{"compound": "zirconia (ZrO₂)", "space_group": "P4₂/nmc", "method": "DFT-PBEsol", "lattice constant a [Å]": 3.585, "lattice constant c [Å]": 5.178, "density [g/cm³]": 6.151, "mean distance to the nearest neighbour [Å]": 2.074, "mean distance from Zr to its 4 nearest neighbours [Å]": 2.074, "experiment": "a = 5.11 Å (tetragonal, face-centred fluorite-type cell), density = 6.1 g/cm³ (tetragonal, high-temperature form)"}